Computed values

1. SiH(NMe2)3 adsorbed on bare bixbyite Y2O3(111), coverage 0.52 per nm², intact: HSE06-D3//r2SCAN+rVV10 (remark: not checked against measurements; at best metastable, as a reacted form is lower in r2SCAN+rVV10) adsorbate binding energy Eb (more negative = stronger binding) -1.88 eV
2. rutile (TiO2), magnesium replacing titanium (Mg_Ti), with the pure elements as reservoirs: r2SCAN with HSE06 band edges (remark: not checked against measurements) formation energy with the Fermi level at midgap 3.28 eV, most stable charge state with the Fermi level at midgap -2 e
3. hafnon (HfSiO4), silicon vacancy defect (v_Si), charge +1, spin 3/2, about Cs symmetry: DFT-HSE06 (remark: this charge is never the stable one; a lower, rearranged state exists; the state is in doubt; the ground state is unsure) total net spin on hafnium atoms -0.03 electrons, total net spin on oxygen atoms 3.04 electrons, total net spin on silicon atoms -0.01 electrons
4. Zr-doped InGaZnO4 (R3m, 6.25% of In sites, 7.7×10²⁰ cm⁻³), crystal with Ga and Zn in separate layers, periodic array of neutral dopants, at the undoped r2SCAN lattice, no spin-orbit coupling: LAK on r2SCAN geometries (remark: not checked against measurements) electron Fermi energy referenced to the conduction band edge 0.948 eV
5. organosilicate glass (SiCOH) with one methyl group to three Si (modelled as Si30C10O55H30), reaction Si-O + NH3 → Si-NH2 + H-O of one molecule with one Si-O bond, at one 1.6 Å bond picked as typical, with the attacked Si bonded to 4 O, and the leaving O to 2 Si at an angle of 153° to the bond: PBE0-D3(BJ) on r2SCAN+rVV10 geometries (remark: the same calculation in r2SCAN+rVV10 missed its lab check on reaction energies; the glass is a bond-switching model) overall reaction energy from the free gas molecule and guest-free glass to the product (negative if downhill) 1.01 eV
6. silicon (100) (clean p(2×2) asymmetric-dimer starting surface, HCl uptake 0.8 nm⁻²), recoil ejection of Cl from the surface, kick along the outward normal to the Cl atom, which has 1 Cl-Si bond to the surface and is outermost, 1.18 nm² cell at 0 K: DFT-r2SCAN Cl–Si internuclear separation for the bond holding it to the surface before the recoil is applied 2.08 Å, q_Bader of the kicked Cl (before the kick) -0.76 e
7. bare Ru(0001) surface, reaction [C6H15O3Si]* + Hf(MeCp)2Me(OMe) → Me* + [C6H15O3Si]Hf(MeCp)2(OMe)* (Hf(MeCp)2Me(OMe) = methoxo(methyl)bis(methylcyclopentadienyl)hafnium) at a full inhibitor layer of trimethoxy(propyl)silane (bound by Si(nPr)(OMe)3 → SiC6H15O3* + ½ H2; 1.9 per nm²), 1.57 nm² cell, gas at 10 Pa: transition-state theory on rev-vdW-DF2//r2SCAN+rVV10 (remark: not checked against measurements; the product can fall back, so it assumes a further step that takes 1 s; with estimated vibrations) log10(r_net / s⁻¹) per site at 150 °C, competing reactions neglected -22.0, log10(r_net / s⁻¹) per site at 250 °C, competing reactions neglected -19.3, log10(r_net / s⁻¹) per site at 350 °C, competing reactions neglected -18.9
8. low-density a-InGaZnO4 (ρ = 5.24 g/cm³), O atom (bonded to 2 In and 2 Zn; 3.83 Å from the defect) at an O vacancy (charge +2; the missing O was bonded to 2 In and 2 Zn; nearest metals In at 2.0 Å, Zn at 2.2 Å, Zn at 2.3 Å, Ga at 3.4 Å and Ga at 3.8 Å): HSE06 on r2SCAN geometries (remark: such values missed their lab check; a learned potential made the glass; includes a lasting rearrangement of the glass; the sign means little, as η is near 1) ¹⁷O quadrupolar coupling constant C_Q -2.14 MHz